{"compound": "Mo (molybdenum)", "space_group": "Im-3m", "system": "decohesion at a (100) layer of interstitial hydrogen atoms, 5.03 H per nm² or 1 per 2 primitive cells of the plane, neutral cell, cut between atomic planes 1.58 Å apart, with H in the crystal before cleaving", "method": "DFT (r2SCAN)", "remark": "r2SCAN probably overstates the clean faces' magnetism; estimated from the stress that remains", "sheet-normal dilatation [angstrom]": 0.08}